At the r²SCAN, against HSE06's band edges level, a selenium interstitial defect in lanthanum hafnium oxide pyrochlore shows a donor depth below Ec of 3.52 eV, an acceptor transition level relative to the valence band maximum of 3.41 eV and a distance of the deepest charge transition level from the closer band edge of 2.58 eV.
According to r²SCAN, against HSE06's band edges, a zirconium dopant on a niobium site in Wadsley–Roth Nb₉VO₂₅ has a donor depth below Ec of 2.27 eV, a distance of the deepest charge transition level from the closer band edge of 1.24 eV and a depth of the impurity acceptor level above the top of the valence band of 1.24 eV.
At the r²SCAN, against HSE06's band edges level, interstitial Na in HfZrO4 (space group P-4m2) shows a donor depth below Ec of 0.75 eV and an acceptor transition level relative to the valence band maximum of 5.22 eV.
At the r²SCAN, against HSE06's band edges level, a platinum dopant on a silicon site in tetragonal silicon disulfide (space group I4̄2d) shows a donor depth below Ec of 3.30 eV, an acceptor transition level relative to the valence band maximum of 1.90 eV and a distance of the deepest charge transition level from the closer band edge of 1.90 eV.
At the r²SCAN, against HSE06's band edges level, Cu on Sr's site in BaSr2O3 (space group P-3m1) shows a donor depth below Ec of 3.16 eV, an acceptor transition level relative to the valence band maximum of 1.93 eV and a distance of the deepest charge transition level from the closer band edge of 1.93 eV.
According to a hydrogen-like model (on r²SCAN's band mass), a lithium interstitial defect in zincblende cadmium selenide (remark: a hydrogen-like estimate) has a donor depth below Ec of 0.01 eV and a distance of the deepest charge transition level from the closer band edge of 0.01 eV.
According to r²SCAN, against HSE06's band edges, a hydrogen interstitial defect in monoclinic zinc diphosphide has a donor depth below Ec of 0.57 eV, a distance of the deepest charge transition level from the closer band edge of 0.57 eV, an acceptor transition level relative to the valence band maximum of 0.88 eV and a defect formation energy of interstitial hydrogen in the +1 charge state for EF at the top of the valence band of 1.03 eV.
At the r²SCAN, against HSE06's band edges level, an iron interstitial defect in kesterite Cu₂BeSnSe₄ shows a donor depth below Ec of 0.05 eV, an acceptor transition level relative to the valence band maximum of 1.14 eV and a distance of the deepest charge transition level from the closer band edge of 0.35 eV.
According to r²SCAN+rVV10, against HSE06's band edges, a silver interstitial defect in Mg₂CdSeS₂ (space group Cmc2₁) has a donor depth below Ec of 0.47 eV and a distance of the deepest charge transition level from the closer band edge of 0.47 eV.
At the r²SCAN, against HSE06's band edges level, antisite silicon on the germanium sublattice in Ge₂SiO₆ (space group Ibam) shows a donor depth below Ec of 5.15 eV and a distance of the deepest charge transition level from the closer band edge of 0.76 eV.
At the r²SCAN+rVV10, against HSE06's band edges level, a carbon interstitial defect in BaBi₂O₄ (space group C2/m) shows a donor depth below Ec of 1.01 eV and a distance of the deepest charge transition level from the closer band edge of 1.65 eV.
At the r²SCAN, against HSE06's band edges level, an iron interstitial defect in zinc cyanamide (space group I4̄2d) shows a donor depth below Ec of 2.08 eV, an acceptor transition level relative to the valence band maximum of 3.52 eV and a distance of the deepest charge transition level from the closer band edge of 2.17 eV.
At the r²SCAN, against HSE06's band edges level, Al on Ti's site in CaTi2O5 (space group Pmmn) shows a donor depth below Ec of 3.58 eV.
According to r²SCAN, against HSE06's band edges, a vanadium dopant on a titanium site in PX-phase PTO has a donor depth below Ec of 1.35 eV, an acceptor transition level relative to the valence band maximum of 2.84 eV and a distance of the deepest charge transition level from the closer band edge of 1.35 eV.
According to r²SCAN, against HSE06's band edges, a palladium dopant on a bismuth site in Bi₃Al₅O₁₂ (space group Ia3̄d) has a donor depth below Ec of 4.03 eV, an acceptor transition level relative to the valence band maximum of 0.98 eV and a distance of the deepest charge transition level from the closer band edge of 2.04 eV.
At the a hydrogen-like model (on r²SCAN's band mass) level, a silver interstitial defect in MgB₉N (space group R3̄m) (remark: a hydrogen-like estimate) shows a donor depth below Ec of 0.03 eV and a distance of the deepest charge transition level from the closer band edge of 0.03 eV.
At the r²SCAN+rVV10, against HSE06's band edges level, interstitial Cl in AsS (space group Pbcn) shows a donor depth below Ec of 0.54 eV, an acceptor transition level relative to the valence band maximum of 0.67 eV and a distance of the deepest charge transition level from the closer band edge of 0.54 eV.
According to a hydrogen-like model (on r²SCAN's band mass), a copper interstitial defect in PtSi₆₄ (space group R3̄m) (remark: a hydrogen-like estimate) has a donor depth below Ec of 0.03 eV and a distance of the deepest charge transition level from the closer band edge of 0.03 eV.
According to r²SCAN, against HSE06's band edges, a silicon dopant on a sulfur site in MgBe₂S₃ (space group Cc) has a donor depth below Ec of 2.27 eV, an acceptor transition level relative to the valence band maximum of 2.78 eV and a distance of the deepest charge transition level from the closer band edge of 1.85 eV.
According to a hydrogen-like model (on r²SCAN's band mass), interstitial As in In3Ga5O12 (space group Ia-3d) (remark: a hydrogen-like estimate) has a donor depth below Ec of 0.01 eV.
According to a hydrogen-like model (on r²SCAN's band mass), a hydrogen interstitial defect in perovskite calcium titanium oxide (space group Pnma) (remark: a hydrogen-like estimate) has a donor depth below Ec of 0.00 eV and a distance of the deepest charge transition level from the closer band edge of 0.00 eV.
According to r²SCAN, against HSE06's band edges, a carbon interstitial defect in yttrium scandate (space group Ibca) has a donor depth below Ec of 1.95 eV and a distance of the deepest charge transition level from the closer band edge of 2.79 eV.
According to r²SCAN, against HSE06's band edges, antisite gallium on the oxygen sublattice in gallium monoxide (space group Imm2) has a donor depth below Ec of 0.66 eV, an acceptor transition level relative to the valence band maximum of 2.15 eV and a distance of the deepest charge transition level from the closer band edge of 0.66 eV.
At the a hydrogen-like model (on r²SCAN+rVV10's band mass) level, a native silver interstitial in Ag₂CdGeTe₃Se (space group Cm) (remark: a hydrogen-like estimate) shows a donor depth below Ec of 0.01 eV and a distance of the deepest charge transition level from the closer band edge of 0.01 eV.
According to r²SCAN, against HSE06's band edges, a vanadium dopant on a tungsten site in Zn₃WN₄ (space group Pmn2₁) has a donor depth below Ec of 3.25 eV, an acceptor transition level relative to the valence band maximum of 0.59 eV and a distance of the deepest charge transition level from the closer band edge of 0.59 eV.
According to r²SCAN, against HSE06's band edges, a hydrogen interstitial defect in Zn₃TeS₂ (space group Cc) has a donor depth below Ec of 1.11 eV, a distance of the deepest charge transition level from the closer band edge of 1.11 eV, an acceptor transition level relative to the valence band maximum of 1.46 eV and a defect formation energy of interstitial hydrogen in the +1 charge state for EF at the top of the valence band of 0.69 eV.
According to r²SCAN, against HSE06's band edges, interstitial H in wurtzite CdTe (space group P63mc) has a donor depth below Ec of 0.36 eV, a distance of the deepest charge transition level from the closer band edge of 0.36 eV, an acceptor transition level relative to the valence band maximum of 1.19 eV and a defect formation energy of interstitial hydrogen in the +1 charge state for EF at the top of the valence band of 1.01 eV.
According to r²SCAN, against HSE06's band edges, a nickel interstitial defect in arsenopyrite-type iridium pernitride has a donor depth below Ec of 0.12 eV, an acceptor transition level relative to the valence band maximum of 1.03 eV and a distance of the deepest charge transition level from the closer band edge of 0.39 eV.
According to r²SCAN, against HSE06's band edges, Pd on Bi's site in Bi2Mo3O12 (space group P21/c) has a donor depth below Ec of 2.83 eV, an acceptor transition level relative to the valence band maximum of 1.39 eV and a distance of the deepest charge transition level from the closer band edge of 1.39 eV.
At the r²SCAN, against HSE06's band edges level, a nickel interstitial defect in monoclinic dysprosia (remark: 4f levels left out) shows a donor depth below Ec of 1.25 eV and a distance of the deepest charge transition level from the closer band edge of 2.35 eV.
At the a hydrogen-like model (on r²SCAN's band mass) level, interstitial Cu in SrZn2O3 (space group Immm) (remark: a hydrogen-like estimate) shows a donor depth below Ec of 0.01 eV and a distance of the deepest charge transition level from the closer band edge of 0.01 eV.
At the r²SCAN+rVV10, against HSE06's band edges level, an antimony dopant on a selenium site in ordered CdSe₀.₈S₀.₂ (space group P3m1) shows a donor depth below Ec of 1.30 eV, an acceptor transition level relative to the valence band maximum of 0.97 eV and a distance of the deepest charge transition level from the closer band edge of 0.60 eV.